Simulation summary

Calculations on diffusion of interstitial N in niobium metal (path: the lowest for long-range travel) with RPBE (remark: an unconfirmed saddle; the same calculation in PBEsol missed its lab check) yield an activation volume for migration (positive when the barrier increases with pressure) of 2.7 Å^3, a strain derivative of the migration barrier for biaxial strain in the (110) plane (tensile positive), minimum over orientations of -33 meV/%, a maximum ∂Em/∂ε_biax over orientations, (110) plane, tensile strain positive of 23 meV/%, a lowest (signed) strain coefficient of the migration energy among orientations, under uniaxial tension along [100] of -29 meV/% and an upper limit over orientations of the slope of hopping barrier versus tensile strain, uniaxial loading along [100] of 33 meV/%.
Calculations on Ga on Al's site next to interstitial H in alpha-Al2O3 in R-3c (charge -1, atom: Al with 1 H at 1.75 Å and 6 O at 1.87 to 2.09 Å, 1.8 Å from the defect) with r2SCAN ΔSCF (remark: such values missed their lab check, which had only other elements) yield a ΔBE(Al 2p) vs. defect-free bulk of -0.34 eV, an initial-state term of ΔEB(Al 2p) (defective minus perfect crystal) of -0.16 eV and a final-state term of the Al 2p CLS (referenced to the defect-free bulk) of -0.18 eV.
With PBEsol on HSE06 geometries, we obtain for the point defect Cu_i in zinc-blende SiGe (an ordered alloy, charge 0, spin 1/2, about Td symmetry, nucleus: Ge with 4 Si at 2.40 Å, 4.81 Å from the atom with the most spin, mean of 4 alike) (remark: probably depends on the cell's size; the isotropic part lacks core polarization) an isotropic component of the germanium-73 hyperfine tensor of -8.19 MHz and a ⁷³Ge anisotropic hf coupling A_aniso (A∥ = A_iso + 2A_aniso) of -0.06 MHz.
With r2SCAN+rVV10, we obtain for InMe3 adsorbed on bare monoclinic HfO2(001) (undissociated, 0.95 molecules/nm²) (remark: the surface is metastable, as it has a lower form) a slab deformation energy of 0.74 eV, an energy cost of distorting the adsorbate from its free geometry to its adsorbed geometry of 1.40 eV, an interaction energy of the deformed adsorbate and surface of -3.83 eV and a nonlocal vdW term of the adsorption energy of -0.46 eV.